a (001) superlattice of rutile TiO2 and SiO2 (7 and 1 cation planes in turn, stress-free, space group C2/m, the ideal rutile cell's axes a ≤ b) was studied in PBEsol on r²SCAN+rVV10 geometries (remark: not checked against measurements), where its mean Born effective charge Z*aa of Ti equals 5.96 e, its mean titanium dynamical effective charge along the b axis equals 5.96 e, its average c-axis Born charge of titanium equals 7.21 e, its mean Born effective charge Z*aa of Si equals 4.66 e, its mean silicon dynamical effective charge along the b axis equals 4.66 e and its average c-axis Born charge of silicon equals 5.53 e.
Within rev-vdW-DF2, S in place of one Pd atom 1.9 Å below the Pd(100) surface (S relaxes off the site) (remark: this method missed its lab check on pure metals) is found to have a ΔE for host + H₂S(g) → host with S replacing one Pd + H₂(g) + Pd(s) of -0.51 eV and a solute segregation energy (zero at the corresponding site 3.9 Å deep, negative where this site is more stable) of -0.40 eV.
The reaction Al(HCOO)2* + F* → Al vacancy + AlF(HCOO)2(g) at a top Al atom (originally bonded to 5 F) on α-AlF3(01-12) at its fivefold site (1.92 nm² cell) was studied in rev-vdW-DF2//r²SCAN+rVV10 (remark: not checked against measurements; a state may be metastable), where its energy cost of releasing the etch product from the surface into the gas phase equals 5.45 eV.
the aqueous oxidation of the Si-Ge bond of SiH2F-GeH3 (a cluster model of SiGe) by HO2⁻ (3 further explicit waters, etchant at 1 mol/L, multistep oxidation) was studied in ωB97M-V/C-PCM//B3LYP-D4 (remark: this method missed its lab check; the change with temperature is unreliable; another path, with a much lower barrier, may be taken instead; ωB97M-V's barriers for Ge and SiGe are far above those from measured etch rates), where its log10 of the Eyring rate constant per bond (s⁻¹) at 80 °C and 1 M etchant equals 6.9.
an isolated Na⁰–Cr⁰ atom pair (sign convention: + for a positive Cr end, state: lowest found) was studied in scalar-relativistic r²SCAN, where its dipole at 0.15 Å internuclear separation equals -0.86 D, its dipole at 0.2 Å internuclear separation equals -0.44 D, its dipole at 0.25 Å internuclear separation equals -0.10 D, its dipole at 0.3 Å internuclear separation equals -0.03 D, its dipole at 0.35 Å internuclear separation equals 3.57 D and its dipole at 0.4 Å internuclear separation equals 3.22 D.
Within r²SCAN+rVV10, the reaction P-O + H2 → P-H + H-O of one molecule with one P-O bond in Si₂₈B₆P₄O₇₅ glass (a borophosphosilicate with Si, B and P in the atomic proportions 14:3:2) (at one 1.56 Å bond picked as typical, with the attacked P bonded to 4 O, and the leaving O to 1 P and 1 Si at an angle of 147° to the bond, before the molecule comes) (remark: the glass is a bond-switching model) is found to have a Bader charge on P at the site of attack of 3.77 e and a net Bader charge on the departing O of -1.61 e.
Within ωB97X-D3(BJ), gaseous TaH2F⁻ (quartet, anion of: fluorodihydridotantalum) (remark: a ground state's spin is unsure) is found to have a vibrational wavenumber in the harmonic approximation (mode 1 out of 6, lowest first) of 240 cm^-1, a vibrational wavenumber in the harmonic approximation (mode 2 out of 6, lowest first) of 346 cm^-1, a vibrational wavenumber in the harmonic approximation (mode 3 out of 6, lowest first) of 407 cm^-1, a vibrational wavenumber in the harmonic approximation (mode 4 out of 6, lowest first) of 547 cm^-1, a vibrational wavenumber in the harmonic approximation (mode 5 out of 6, lowest first) of 1570 cm^-1 and a vibrational wavenumber in the harmonic approximation (mode 6 out of 6, lowest first) of 1617 cm^-1.
The reaction [CH2O]* + Mo(NtBu)2(NMe2)2 → NMe2* + [CH2O]Mo(NtBu)2(NMe2)* (Mo(NtBu)2(NMe2)2 = bis(tert-butylimido)bis(dimethylamido)molybdenum) at a full inhibitor layer of trimethoxy(propyl)silane (bound by Si(nPr)(OMe)3 → SiC5H13O2* + CH2O* + ½ H2; 2.0 per nm²), less one molecule per cell, on bare W(110) slab (surface cell area 1.48 nm²) was studied in optB88-vdW//r²SCAN+rVV10 (remark: not checked against measurements; the reference layer relaxed to a lower form), where its reaction energy to the adsorbed products, relative to the separated reactants equals -1.84 eV.
H₂S adsorption on the pristine WC(0001) slab with W termination (intact molecule, surface coverage 1.14 nm^-2) was studied in rev-vdW-DF2 (remark: the same calculation in r2SCAN+rVV10 missed its lab check; at best metastable, as a reacted form is lower in r2SCAN+rVV10), where its energy of adsorption, negative when adsorption is favorable equals -1.18 eV.
Within r²SCAN ΔSCF on r²SCAN+rVV10 geometries, a Cl atom (bonded to 3 Ru of the surface; one of 2 alike) of the adsorbed product of the step WCl4* → WCl3* + Cl* (earlier: WCl5 dissociates at its bond to Cl) on Ru(0001) (clean surface) (surface concentration Γ = 0.99 nm⁻²) (remark: its lab check passed, but had no case like this; the product may have lower forms) is found to have a Cl 2p3/2 BE (vs. EF, one-point calibration to experiment) of 198.84 eV.
Within ωB97M-V//ωB97X-D3(BJ), the SeOF₃⁺ + F dissociation pathway of isolated SeOF₄⁺ (remark: not checked against measurements) is found to have an energy change on dissociation at 0 K of 1.15 eV.
Within B2GP-PLYP-D3(BJ)//ωB97X-D3(BJ), the gas-phase dissociative electron attachment e⁻ + Al(nBu)Cl2 → AlCl2 + nBu⁻ (remark: not checked against measurements) is found to have a thermodynamic threshold (T = 0 K) of 3.47 eV.
Within B2GP-PLYP-D3(BJ)//ωB97X-D3(BJ), the gas-phase dissociative ionization e⁻ + SiMe(NEt2) → SiMe + NEt2⁺ (rearranged) + 2 e⁻ (remark: not checked against measurements) is found to have a thermodynamic threshold (T = 0 K) of 9.05 eV.
HfO₂ (polar orthorhombic Pca2₁) doped with Pb on 6.25% of the cation sublattice and charge-balanced by vacancies on 3.12% of O sites (0 GPa, one Hf₃₀Pb₂O₆₂ quasirandom supercell, spatially uniform +P to −P switching, tetragonal pathway) was studied in DFT-PBEsol (remark: not checked against measurements; the tetragonal structure is distorted), where its switching barrier Eb equals 87.5 meV per formula unit, its energy difference between the reversed and initial states at fixed dopant positions equals 80.4 meV per formula unit and its spontaneous polarisation along c, taken as half the switched charge equals 43.3 μC cm⁻².
Within hybrid DFT (HSE06), Ir_Si in β-Si₃N₄ (space group P6₃/m, hexagonal) (total spin moment of 2 μB in the -1 charge state and 1 μB in the -2 charge state) (remark: the spin is unsure; such values missed their lab check) is found to have a luminescence band width at 0 K for capture of a hole by the defect with charge -2 of 0.48 eV.
the Σ3 (110)/(114)[1-10] asymmetric tilt grain boundary in fcc Ir was studied in DFT (r2SCAN), where its nearest-neighbour Ir–Ir spacing (minimum) equals 2.61 angstrom.